Simulation summary

Within PBE0, N on O's site next to Ti on Hf's site in monoclinic HfO2 [P21/c] (remark: the host may rearrange around N_O(+3)) is found to have a complex binding energy for (N_{O}–Ti_{Hf})⁺³ formed from N_{O}⁺³ + Ti_{Hf}⁰ (positive means attraction) of 1.24 eV. Within PBE0, Ca on Zr's site next to Ta on Zr's site in monoclinic ZrO2 [P21/c] is found to have a complex binding energy for (Ca_{Zr}–Ta_{Zr})⁻¹ formed from Ca_{Zr}⁻² + Ta_{Zr}⁺¹ (positive means attraction) of 0.51 eV and a complex binding energy for (Ca_{Zr}–Ta_{Zr})⁻² formed from Ca_{Zr}⁻² + Ta_{Zr}⁰ (positive means attraction) of 0.13 eV. Within r2SCAN meta-GGA, Si on Ge's site next to interstitial H in α-quartz GeO2 [P3121] is found to have a complex binding energy for (Si_{Ge}–H_{i})⁺¹ formed from Si_{Ge}⁰ + H_{i}⁺¹ (positive means attraction) of -0.05 eV. The C-Ga pair (C_{Al}–Ga_{Al}) in alpha-Al2O3 was studied in PBE0 (remark: C_Al–Ga_Al(-1) has rearranged away from the named sites), where its complex binding energy for (C_{Al}–Ga_{Al})⁻¹ formed from C_{Al}⁻¹ + Ga_{Al}⁰ (positive means attraction) equals 0.41 eV. The Mg-H pair (Mg_{Ti}–H_{i}) in rutile TiO2 [P42/mnm, No. 136] was studied in HSE06 hybrid DFT (remark: sensitive to the host's soft mode), where its complex binding energy for Fermi level in the middle of the gap (positive means attraction) equals 0.09 eV, its complex binding energy for Fermi level at the host's own trapped electron's level (positive means attraction) equals -0.03 eV and its complex binding energy for neutral pair from neutral constituents (positive means attraction) equals 2.74 eV. Within r2SCAN meta-GGA, the As-C pair (As_{Si}–C_{O}) in low quartz (SiO2) (remark: As_Si–C_O can rearrange into a lower defect; the host may rearrange around As_Si–C_O(+2)) is found to have a complex binding energy for (As_{Si}–C_{O})⁺² formed from As_{Si}⁺¹ + C_{O}⁺¹ (positive means attraction) of 1.39 eV. C on Si's site next to C on Si's site in 4H-SiC [P63mc] was studied in HSE06 hybrid DFT, where its complex binding energy for Fermi level at the valence band maximum (positive means attraction) equals 0.29 eV, its complex binding energy for Fermi level in the middle of the gap (positive means attraction) equals -0.10 eV, its complex binding energy for Fermi level at the conduction band minimum (positive means attraction) equals -0.10 eV and its complex binding energy for neutral pair from neutral constituents (positive means attraction) equals -0.10 eV. Within r2SCAN meta-GGA, In on Ga's site next to interstitial F in wurtzite GaN [P63mc] (remark: In_Ga–F_i(+1) is lower with its parts further apart; In_Ga–F_i can rearrange into a lower defect; the host may rearrange around In_Ga–F_i(+1); F_i can rearrange into a lower defect) is found to have a complex binding energy for (In_{Ga}–F_{i})⁺¹ formed from In_{Ga}⁰ + F_{i}⁺¹ (positive means attraction) of -0.09 eV. The vacancy-H pair (V_{As}–H_{i}) in cubic BAs [F-43m, No. 216] was studied in HSE06 hybrid DFT (remark: v_As–H_i(0) can rearrange into a lower defect; v_As–H_i can rearrange into a lower defect; v_As(0) can rearrange into a lower defect), where its complex binding energy for (V_{As}–H_{i})⁰ formed from V_{As}⁰ + H_{i}⁰ (positive means attraction) equals 3.91 eV. Within r2SCAN meta-GGA, the B-vacancy pair (B_{Al}–V_{Al}) in wurtzite AlN (remark: B_Al–v_Al can rearrange into a lower defect; v_Al can rearrange into a lower defect) is found to have a complex binding energy for (B_{Al}–V_{Al})⁺¹ formed from B_{Al}⁰ + V_{Al}⁺¹ (positive means attraction) of 0.58 eV, a complex binding energy for (B_{Al}–V_{Al})⁰ formed from B_{Al}⁰ + V_{Al}⁰ (positive means attraction) of 0.50 eV, a complex binding energy for (B_{Al}–V_{Al})⁻¹ formed from B_{Al}⁰ + V_{Al}⁻¹ (positive means attraction) of 0.51 eV, a complex binding energy for (B_{Al}–V_{Al})⁻² formed from B_{Al}⁰ + V_{Al}⁻² (positive means attraction) of 0.40 eV and a complex binding energy for (B_{Al}–V_{Al})⁻³ formed from B_{Al}⁰ + V_{Al}⁻³ (positive means attraction) of 0.34 eV. Within HSE06 hybrid DFT, the F-Sr pair (F_{O}–Sr_{Hf}) in HfZrO4 [Pc, No. 7] (an ordered alloy) (remark: the host may rearrange around F_O–Sr_Hf(+1)) is found to have a complex binding energy for (F_{O}–Sr_{Hf})⁺¹ formed from F_{O}⁺¹ + Sr_{Hf}⁰ (positive means attraction) of 0.51 eV. Within PBE0, N on O's site next to interstitial H in cubic Y2O3 [Ia-3] is found to have a complex binding energy for (N_{O}–H_{i})⁺⁴ formed from N_{O}⁺³ + H_{i}⁺¹ (positive means attraction) of -0.64 eV, a complex binding energy for (N_{O}–H_{i})⁺³ formed from N_{O}⁺² + H_{i}⁺¹ (positive means attraction) of -0.38 eV, a complex binding energy for (N_{O}–H_{i})⁰ formed from N_{O}⁻¹ + H_{i}⁺¹ (positive means attraction) of 1.86 eV and a complex binding energy for (N_{O}–H_{i})⁻² formed from N_{O}⁻¹ + H_{i}⁻¹ (positive means attraction) of -0.24 eV. Within PBE0, Mg on Ga's site next to a vacancy of O in beta-Ga2O3 [C2/m] is found to have a complex binding energy for (Mg_{Ga}–V_{O})⁺¹ formed from Mg_{Ga}⁻¹ + V_{O}⁺² (positive means attraction) of 0.79 eV and a complex binding energy for (Mg_{Ga}–V_{O})⁻¹ formed from Mg_{Ga}⁻¹ + V_{O}⁰ (positive means attraction) of 0.27 eV. The Ga-Mg pair (Ga_{Zn}–Mg_{Zn}) in InGaZnO4 [P2/m, No. 10] (an ordered alloy) was studied in HSE06 hybrid DFT, where its complex binding energy for Fermi level at the valence band maximum (positive means attraction) equals 0.01 eV, its complex binding energy for Fermi level in the middle of the gap (positive means attraction) equals 0.01 eV, its complex binding energy for Fermi level at the conduction band minimum (positive means attraction) equals 0.01 eV and its complex binding energy for neutral pair from neutral constituents (positive means attraction) equals 0.01 eV.